DFT results

At the DFT (PBE) level, Ta2O5 (C2/m) shows a formation energy per atom of -2.8 eV atom⁻¹. Measurements on Ta2O5 (phase not stated) find a formation enthalpy of -2099.6 kJ/mol.
At the DFT (PBE) level, raspite (lead tungstate) (-0.5% axial strain in the [100] direction) shows a hole effective mass m_h* harmonically averaged over directions of 0.772 m_e, a ΔE vs. the undeformed cell of 0.112 meV/atom and a uniaxial tensile stress (negative in compression) of -0.238 GPa.